Q: What does r²SCAN+rVV10 give for AcTa2O6 [P4/mmm]?
A: The volume is 14.1 Å³ per atom.

Q: What does HSE06 hybrid DFT give for TlNbO$_2$Cl$_2$ [Amm2]?
A: The computed least direct gap is 3.48 eV.